Simulation summary

ωB97M-V/SMD//B3LYP-D4 with no outer waters gives [Ta(NO2)(OH)4(H2O)] in water (distorted octahedral, singlet, ligand bound by 1 O; ligand, in any protonation state: nitrite) a Wiberg index of the tantalum–oxygen bond to the ligand of 0.41, a lowest Ta–hydroxide bond order (Wiberg) of 0.90, a greatest Wiberg bond index from Ta to a hydroxido ligand of 0.98 and a Ta–OH2 Wiberg bond index of 0.29.